Simulation summary

## reaction Mo(CH2CHCH2)Cp(CO)2* + O* → MoCp(CO)2* + CH2CH(CH2)O* on Mo(321)
harmonic transition-state theory on rev-vdW-DF2 results
remark: this method missed its lab check on barriers; the barrier may be far too high, as the path may not begin at the reactant's lowest pose; only an estimate, as no saddle converged
200 °C forward rate constant per site at unit coverages, log10(k/s⁻¹): -23.0
300 °C forward rate constant per site at unit coverages, log10(k/s⁻¹): -16.6
400 °C forward rate constant per site at unit coverages, log10(k/s⁻¹): -12.1
log10 of the reverse rate constant in s⁻¹ at 300 °C, per site at unit coverages: -11.4

## the reaction RuOF3* → RuF3* + O* on Ru(0001)
harmonic transition-state theory on r2SCAN+rVV10//rev-vdW-DF2 results
remark: the same calculation in rev-vdW-DF2 missed its lab check on barriers
log10 of the rate constant of the forward reaction in s⁻¹ at 200 °C: 7.6
log10 of the rate constant of the forward reaction in s⁻¹ at 300 °C: 8.5
log10 of the rate constant of the forward reaction in s⁻¹ at 400 °C: 9.2
log10 of the reverse rate constant in s⁻¹ at 300 °C, per site at unit coverages: 1.5